| compound | space group | system | functional | remark | result |
|---|---|---|---|---|---|
| monoclinic barium tin telluride (BaSn₅Te₆) | C2/m, monoclinic | - | DFT-LDA | - | hole mass (harmonic mean over directions) 0.118 m_e |
| orthorhombic CsPO₃ | Pnma, orthorhombic | neutral vacant oxygen site (2-fold site), periodic cell with 40 atoms | r2SCAN+D3(BJ) | - | calculated widest gap near the Fermi level 5.546 eV; calculated gap between filled and empty levels 5.546 eV |
| rhombohedral CdAt₂ | R3̄m, rhombohedral | 2D form, 3-layer-thick film | HSE06+D3 | - | mean distance to the nearest neighbour 3.087 Å; height between the outermost atoms 18.14 Å; mean spacing of the layers 7.286 Å |
| hexagonal niobium iron arsenide (Nb₆FeAs₂) | P6̄2m, hexagonal | (101̄0) surface plane, 18.3 Å thick layer | r2SCAN+rVV10 | - | surface energy 2.06 J/m² |
| SrPd5Bi2 | - | (001) film, about 12 Å thick (on the ordered crystal's own axes), with Sb for the outermost Bi | r2SCAN meta-GGA | - | density of states within about 0.2 eV of the Fermi level 0.649 states/eV per atom |
| rhombohedral MnB₂TiO₆ | R3̄, rhombohedral | - | DFT (PBEsol) | - | formation energy -2.43 eV per atom |
| tetragonal Ta-W-Cu compound Ta₅W₄Cu | P4/mmm, tetragonal | (110) surface plane, 4.5 Å thick layer | r2SCAN+SOC | - | work function 4.68 eV |
| monoclinic La-Fe-Au compound La₃FeAu | C2/m, monoclinic | - | HISS | - | calculated band gap 0.00 eV |
| rhombohedral Mg₂CdTeO₆ | R3, rhombohedral | neutral vacant magnesium site (site 2 of 2), relative to the pure elements, supercell of 40 atoms | PBEsol+D3(BJ) | doubtful: it includes the strain energy of another functional's geometry | formation energy 9.25 eV |
| tetragonal SnPbSeTe | I4̄m2, tetragonal | - | DFT (PBEsol) | doubtful: the cell and its end members may not have kept one structure | energy of mixing from Pb2SeTe and Sn2SeTe in the I41/amd structure 5.926 meV/atom |
| monoclinic LiSb₃O₈ | P2₁/c, monoclinic | substitutional palladium impurity at the lithium site, site fraction 1/4 | HSE06 hybrid DFT | doubtful: the moment doesn't fit the electron count, so bands are partly filled on this k-mesh | calculated widest gap near the Fermi level 1.145 eV; calculated gap between filled and empty levels 0.000 eV; net spin moment of the cell 1.5 μB; largest spin moment on one atom 1.375 μB |
| tetragonal Pt-Ni-Cu compound Pt₂NiCu₃ | I4₁/amd, tetragonal | - | EAM (force field) | - | volume 12.0 Å³ per atom |